RbHfTa$_{16}$Bi$_{2}$ (P4mm)
functional: r2SCAN meta-GGA
K$_{0}$: 122 GPa

Fe$_{5}$Co$_{4}$Si (R$\bar{3}$m)
functional: r2SCAN meta-GGA
K$_{0}$: 217 GPa